DFT results

Crystal	Symmetry	System	Method	Remark	Result
Sc2OSe2	C2/m	p-type conduction	HSE06 with spin–orbit coupling	-	Seebeck coefficient at 900 K (doping 1e+18 per cm³) 650 μV/K; Seebeck coefficient at 900 K (doping 1e+19 per cm³) 453 μV/K; Seebeck coefficient at 900 K (doping 1e+20 per cm³) 267 μV/K; Seebeck coefficient at 900 K (doping 1e+21 per cm³) 122 μV/K
Bi3O5	P-1	conduction electrons	r2SCAN with spin–orbit coupling	-	Seebeck coefficient at 900 K (doping 1e+18 per cm³) -748 μV/K; Seebeck coefficient at 900 K (doping 1e+19 per cm³) -556 μV/K; Seebeck coefficient at 900 K (doping 1e+20 per cm³) -357 μV/K; Seebeck coefficient at 900 K (doping 1e+21 per cm³) -155 μV/K
Sr8P5F	I-4	p-type conduction	r2SCAN with spin–orbit coupling	-	Seebeck coefficient at 900 K (doping 1e+18 per cm³) 692 μV/K; Seebeck coefficient at 900 K (doping 1e+19 per cm³) 496 μV/K; Seebeck coefficient at 900 K (doping 1e+20 per cm³) 300 μV/K; Seebeck coefficient at 900 K (doping 1e+21 per cm³) 116 μV/K
BiSbTe3	P21/m	electrons	HSE06 with spin–orbit coupling	-	Seebeck coefficient at 900 K (doping 1e+18 per cm³) -42 μV/K; Seebeck coefficient at 900 K (doping 1e+19 per cm³) -82 μV/K; Seebeck coefficient at 900 K (doping 1e+20 per cm³) -178 μV/K; Seebeck coefficient at 900 K (doping 1e+21 per cm³) -52 μV/K
molybdenum tetraphosphide	C2/c	p-type conduction	r2SCAN with spin–orbit coupling	The undoped crystal's own electrons and holes change the coefficient by 10 μV/K or more up to 10²⁰ per cm³ at 300 K, up to 10²⁰ at 600 K and up to 10²⁰ at 900 K, and the second set's often at heavier doping and lower temperature too. Those values, of which some even have their sign reversed, hang on the overlap, and on giving electrons and holes the same relaxation time. r2SCAN can close a real gap. HSE06 gives these bands a gap of 0.03 eV	Seebeck coefficient at 900 K (doping 1e+18 per cm³) -16 μV/K; Seebeck coefficient at 900 K (doping 1e+19 per cm³) -15 μV/K; Seebeck coefficient at 900 K (doping 1e+20 per cm³) 0 μV/K; Seebeck coefficient at 900 K (doping 1e+21 per cm³) 63 μV/K
GST124	Pbam	p-type conduction	HSE06 with spin–orbit coupling	-	Seebeck coefficient at 900 K (doping 1e+18 per cm³) -34 μV/K; Seebeck coefficient at 900 K (doping 1e+19 per cm³) 74 μV/K; Seebeck coefficient at 900 K (doping 1e+20 per cm³) 255 μV/K; Seebeck coefficient at 900 K (doping 1e+21 per cm³) 98 μV/K
rubidium metaphosphate	P21/c	p-type conduction	HSE06 with spin–orbit coupling	The holes are so heavy that they may hop rather than move in bands, which the calculation assumes	Seebeck coefficient at 900 K (doping 1e+18 per cm³) 844 μV/K; Seebeck coefficient at 900 K (doping 1e+19 per cm³) 645 μV/K; Seebeck coefficient at 900 K (doping 1e+20 per cm³) 447 μV/K; Seebeck coefficient at 900 K (doping 1e+21 per cm³) 248 μV/K
vanadium pentoxide	Cmcm	conduction electrons	HSE06 with spin–orbit coupling	-	Seebeck coefficient at 900 K (doping 1e+18 per cm³) -800 μV/K; Seebeck coefficient at 900 K (doping 1e+19 per cm³) -602 μV/K; Seebeck coefficient at 900 K (doping 1e+20 per cm³) -403 μV/K; Seebeck coefficient at 900 K (doping 1e+21 per cm³) -206 μV/K
spinel zirconium(IV) nitride	-	conduction electrons	r2SCAN with spin–orbit coupling	The undoped crystal's own electrons and holes change the coefficient by 10 μV/K or more up to 10¹⁸ per cm³ at 900 K, and the second set's often at heavier doping and lower temperature too. Those values hang on the gap, and on giving electrons and holes the same relaxation time. r2SCAN usually makes a gap too narrow. HSE06 gives these bands a gap of 1.59 eV	Seebeck coefficient at 900 K (doping 1e+18 per cm³) -480 μV/K; Seebeck coefficient at 900 K (doping 1e+19 per cm³) -376 μV/K; Seebeck coefficient at 900 K (doping 1e+20 per cm³) -191 μV/K; Seebeck coefficient at 900 K (doping 1e+21 per cm³) -65 μV/K
BOYS	R-3	conduction electrons	r2SCAN with spin–orbit coupling	-	Seebeck coefficient at 900 K (doping 1e+18 per cm³) -564 μV/K; Seebeck coefficient at 900 K (doping 1e+19 per cm³) -367 μV/K; Seebeck coefficient at 900 K (doping 1e+20 per cm³) -180 μV/K; Seebeck coefficient at 900 K (doping 1e+21 per cm³) -49 μV/K
Ba2InO3Br	P4/nmm	p-type conduction	HSE06 with spin–orbit coupling	-	Seebeck coefficient at 900 K (doping 1e+18 per cm³) 643 μV/K; Seebeck coefficient at 900 K (doping 1e+19 per cm³) 445 μV/K; Seebeck coefficient at 900 K (doping 1e+20 per cm³) 248 μV/K; Seebeck coefficient at 900 K (doping 1e+21 per cm³) 78 μV/K
Ba4ZrO6	R-3c	electrons	HSE06 with spin–orbit coupling	The electrons are so heavy that they may hop rather than move in bands, which the calculation assumes	Seebeck coefficient at 900 K (doping 1e+18 per cm³) -812 μV/K; Seebeck coefficient at 900 K (doping 1e+19 per cm³) -614 μV/K; Seebeck coefficient at 900 K (doping 1e+20 per cm³) -415 μV/K; Seebeck coefficient at 900 K (doping 1e+21 per cm³) -213 μV/K
Ti(AsO4)F	C2/c	p-type conduction	HSE06 with spin–orbit coupling	-	Seebeck coefficient at 900 K (doping 1e+18 per cm³) 816 μV/K; Seebeck coefficient at 900 K (doping 1e+19 per cm³) 618 μV/K; Seebeck coefficient at 900 K (doping 1e+20 per cm³) 421 μV/K; Seebeck coefficient at 900 K (doping 1e+21 per cm³) 234 μV/K
Ca2(Se2O5)(SeO3)	P-1	holes	r2SCAN with spin–orbit coupling	The holes are so heavy that they may hop rather than move in bands, which the calculation assumes	Seebeck coefficient at 900 K (doping 1e+18 per cm³) 807 μV/K; Seebeck coefficient at 900 K (doping 1e+19 per cm³) 609 μV/K; Seebeck coefficient at 900 K (doping 1e+20 per cm³) 410 μV/K; Seebeck coefficient at 900 K (doping 1e+21 per cm³) 211 μV/K
Ba3Sc(CO3)F7	Cmcm	p-type conduction	HSE06 with spin–orbit coupling	The holes are so heavy that they may hop rather than move in bands, which the calculation assumes	Seebeck coefficient at 900 K (doping 1e+18 per cm³) 846 μV/K; Seebeck coefficient at 900 K (doping 1e+19 per cm³) 648 μV/K; Seebeck coefficient at 900 K (doping 1e+20 per cm³) 450 μV/K; Seebeck coefficient at 900 K (doping 1e+21 per cm³) 255 μV/K
Ag2CdSnSe2S2	Fmm2	holes	HSE06 with spin–orbit coupling	-	Seebeck coefficient at 900 K (doping 1e+18 per cm³) 614 μV/K; Seebeck coefficient at 900 K (doping 1e+19 per cm³) 499 μV/K; Seebeck coefficient at 900 K (doping 1e+20 per cm³) 309 μV/K; Seebeck coefficient at 900 K (doping 1e+21 per cm³) 148 μV/K
BaAlNbO5	C2/c	conduction electrons	r2SCAN with spin–orbit coupling	-	Seebeck coefficient at 900 K (doping 1e+18 per cm³) -814 μV/K; Seebeck coefficient at 900 K (doping 1e+19 per cm³) -616 μV/K; Seebeck coefficient at 900 K (doping 1e+20 per cm³) -418 μV/K; Seebeck coefficient at 900 K (doping 1e+21 per cm³) -220 μV/K
ordered CdSe0.5S0.5	I-42d	conduction electrons	r2SCAN with spin–orbit coupling	-	Seebeck coefficient at 900 K (doping 1e+18 per cm³) -381 μV/K; Seebeck coefficient at 900 K (doping 1e+19 per cm³) -195 μV/K; Seebeck coefficient at 900 K (doping 1e+20 per cm³) -69 μV/K
Cu2InAlTe4	I-4	p-type conduction	r2SCAN with spin–orbit coupling	The undoped crystal's own electrons and holes change the coefficient by 10 μV/K or more up to 10¹⁸ per cm³ at 900 K, and the second set's often at heavier doping and lower temperature too. Those values hang on the gap, and on giving electrons and holes the same relaxation time. r2SCAN usually makes a gap too narrow. HSE06 gives these bands a gap of 1.34 eV	Seebeck coefficient at 900 K (doping 1e+18 per cm³) 420 μV/K; Seebeck coefficient at 900 K (doping 1e+19 per cm³) 433 μV/K; Seebeck coefficient at 900 K (doping 1e+20 per cm³) 247 μV/K; Seebeck coefficient at 900 K (doping 1e+21 per cm³) 107 μV/K
BaCaAs2	P-62m	holes	r2SCAN with spin–orbit coupling	The undoped crystal's own electrons and holes change the coefficient by 10 μV/K or more up to 10¹⁹ per cm³ at 300 K, up to 10²⁰ at 600 K and up to 10²⁰ at 900 K, and the second set's often at heavier doping and lower temperature too. Those values, of which some even have their sign reversed, hang on the gap, and on giving electrons and holes the same relaxation time. r2SCAN usually makes a gap too narrow. HSE06 gives these bands a gap of 0.46 eV	Seebeck coefficient at 900 K (doping 1e+18 per cm³) -169 μV/K; Seebeck coefficient at 900 K (doping 1e+19 per cm³) -156 μV/K; Seebeck coefficient at 900 K (doping 1e+20 per cm³) 13 μV/K; Seebeck coefficient at 900 K (doping 1e+21 per cm³) 102 μV/K
NaSb	P21/c	p-type conduction	HSE06 with spin–orbit coupling	-	Seebeck coefficient at 900 K (doping 1e+18 per cm³) 194 μV/K; Seebeck coefficient at 900 K (doping 1e+19 per cm³) 497 μV/K; Seebeck coefficient at 900 K (doping 1e+20 per cm³) 314 μV/K; Seebeck coefficient at 900 K (doping 1e+21 per cm³) 129 μV/K
calcium cyanate	R3c	p-type conduction	r2SCAN with spin–orbit coupling	-	Seebeck coefficient at 900 K (doping 1e+18 per cm³) 810 μV/K; Seebeck coefficient at 900 K (doping 1e+19 per cm³) 611 μV/K; Seebeck coefficient at 900 K (doping 1e+20 per cm³) 412 μV/K; Seebeck coefficient at 900 K (doping 1e+21 per cm³) 210 μV/K
K2CaV2O7	P-1	conduction electrons	HSE06 with spin–orbit coupling	The electrons are so heavy that they may hop rather than move in bands, which the calculation assumes	Seebeck coefficient at 900 K (doping 1e+18 per cm³) -826 μV/K; Seebeck coefficient at 900 K (doping 1e+19 per cm³) -628 μV/K; Seebeck coefficient at 900 K (doping 1e+20 per cm³) -429 μV/K; Seebeck coefficient at 900 K (doping 1e+21 per cm³) -229 μV/K
YAgOTe	P4/nmm	p-type conduction	r2SCAN with spin–orbit coupling	-	Seebeck coefficient at 900 K (doping 1e+18 per cm³) 716 μV/K; Seebeck coefficient at 900 K (doping 1e+19 per cm³) 519 μV/K; Seebeck coefficient at 900 K (doping 1e+20 per cm³) 327 μV/K; Seebeck coefficient at 900 K (doping 1e+21 per cm³) 149 μV/K